Computed values

ReRh2Pt (space group Pmma); r2SCAN; density: 17.04 g/cm³; energy above competing phases: 28 meV/atom; cohesive energy: 6.16 eV/atom; states at Fermi level: 0.97 per eV per atom
GaCu5 (space group P-62m); r2SCAN; formation energy: -0.07 eV per atom
GaSb (Cd knock-on, strain −2.5%); VASP (LDA); displacement threshold: 6.78 eV; least electron energy that displaces: 274 keV; energy of the Frenkel pair: 2.54 eV; barrier against return: 0.312 eV
sodium yttrium chloride (Na3YCl6) (space group R3), element: Na, temperature: 600, vacancies: 2; PET-MAD, by classical dynamics (remark: an upper limit); log10 of Na's tracer diffusion coefficient (or its upper limit) at 600 K with 2% of its sites empty, in dynamics under a universal potential: -6.37 cm²/s; log10 of Na's ionic conductivity (or its upper limit) at 600 K with 2% of its sites empty, in dynamics under a universal potential: -1.50 S/cm
Ge, doped with 10^19.8 cm⁻³ Ga, grown at 850 °C; VASP (PBEsol) (remark: an upper limit); log10 of the compensating charge per cm³: 12
HfO2:Ti with a 3-fold V_O beside the dopant (Δμ(O) = −1.6 eV); our DFT code (r²SCAN, Freysoldt); depth of the first electron: 1.84 eV; correlation energy U: 0.376 eV; binding energy: 0.436 eV
thallium vanadium sulfide (Tl3VS4) (space group I-43m); r²SCAN+rVV10; formation energy: -0.72 eV per atom
As in Si(001) at −4% strain under Al at Δμ = −0.33 eV; VASP (PBE); surface energy: 1.20 J/m²; clearing potential: -0.403 eV; distance to a phase boundary: 0.073 eV; segregation energy: -1.45 eV
BaTlOBr (space group Pmmn); rev-vdW-DF2; computed least direct gap: 1.03 eV
NiBeF6 (space group R-3); r²SCAN+rVV10; formation energy: -2.28 eV per atom
Y3O3SCl (space group R-3m); r²SCAN+rVV10; hole self-trapping energy: 0.22 eV; depth of the self-trapped hole's level: 1.23 eV
dicalcium silicate (Ca2SiO4) (space group Pna21); a learned potential, harmonic, on a structure that the potential relaxed and DFT didn't; lowest optical phonon at Γ (negative if imaginary) by a learned potential: 84 cm⁻¹; highest phonon at Γ without the LO shift by a learned potential: 987 cm⁻¹; lowest phonon among the waves that double the cell (negative if imaginary) by a learned potential: 55 cm⁻¹; most imaginary phonon (negative, or 0 if there is none) by a learned potential: 0 cm⁻¹; top of the phonon spectrum by a learned potential: 1037 cm⁻¹; mean phonon frequency by a learned potential: 416 cm⁻¹
Ge: germanium with 1 F and 1 Ge added, in charge state +1, structure 429757; our DFT code (PBEsol); energy from the start: 0.12 eV
GaSb–GaAs alloy (43% GaAs) doped with Zn to 10^19.89 cm⁻³ and grown at 700 °C at anion share 0.55; our DFT code (r²SCAN); log10 of the holes per cm³: 19.89; log10 of the compensating charge per cm³: 13.34; log10 of the solubility per cm³: 20.69; supersaturation: -0.469 eV
IrRhScSi2 (space group P4/nmm); PBEsol; formation energy: -1.04 eV per atom
LaCa2Ba3Si3 (space group P4/nmm); PBE; volume: 34.0 Å³ per atom
Ti2AlC MAX phase (space group P63/mmc); r2SCAN; density: 4.04 g/cm³; energy above competing phases: -13 meV/atom; cohesive energy: 5.94 eV/atom; states at Fermi level: 0.31 per eV per atom; vs observed: density 4.1 g/cm³ (211 MAX phase)
Zn2Ni3Ca (space group P6/mmm); r2SCAN; computed band gap: 0.00 eV
InYF6 (space group Amm2); r²SCAN+rVV10; density-of-states mass of the electrons: 0.63 mₑ; electron mass in the lightest direction: 0.53 mₑ; electron mass in the heaviest direction: 0.81 mₑ; electrons' distance to the next band at their edge: 4.16 eV; density-of-states mass of the holes: 10.08 mₑ; hole mass in the lightest direction: 5.75 mₑ
AgAuBe68 (space group P-6); r2SCAN; density: 2.63 g/cm³; energy above competing phases: 26 meV/atom; cohesive energy: 3.76 eV/atom; states at Fermi level: 0.08 per eV per atom
SnLaI (space group I4/mmm); r²SCAN+rVV10; formation energy: -1.30 eV per atom
LuCoNi (space group Imma); r2SCAN; formation energy: -0.31 eV per atom
Zn2Cd2KP3 (space group R-3m); r2SCAN; magnetic moment: 0.00 μB per atom
InPt2Y2Gd3 (space group I-42m); r2SCAN (remark: the magnetic order is undecided); magnetic moment: 1.03 μB per atom
ZrN gate on 1.9 nm HfO2 with a 0.7 nm SiO2 interfacial layer, 3 N in the oxygen plane and 4 Ga in the plane of contact; Tsu-Esaki tunnelling with the PBEsol/HSE06 barrier and PBEsol band mass; log10 of the gate leakage: -7.12 A/cm²
ZrGeAs (space group P4/nmm), (001) surface; PET-MAD (on structures that it relaxed, not DFT); barrier to splitting gaseous H2 by a learned potential, which relaxed the structures: 0.85 eV; barrier to splitting adsorbed H2 by a learned potential, which relaxed the structures: 0.91 eV
PtBaGe(210) surface (space group P213); r2SCAN; surface energy: 0.87 J/m²
BiAu2Pd5 (space group I4/mmm); r²SCAN+rVV10; formation energy: -0.14 eV per atom
HgSeSO7 (space group P21/c), pair: S Se; a learned potential; height of the lowest other order in the smallest cells, or in any if it lies clearly below the crystal, by a learned potential, in cells that it relaxed and DFT didn't: 1 meV per atom
AlReSi (space group I4mm); r2SCAN; formation energy: -0.51 eV per atom
TaCo2Ni (space group P4/mmm); r2SCAN; largest atomic moment: 0.64 μB; magnetisation: 0.22 T; size of the spin polarisation at Fermi level: 85 %; lead of parallel spins over the best other order: 64 meV per magnetic atom
V3GeN(130) surface (space group Cmcm); PET-MAD (on structures that it relaxed, not DFT); barrier to splitting gaseous N2 by a learned potential, which relaxed the structures: 0.08 eV; barrier to splitting adsorbed N2 by a learned potential, which relaxed the structures: 0.82 eV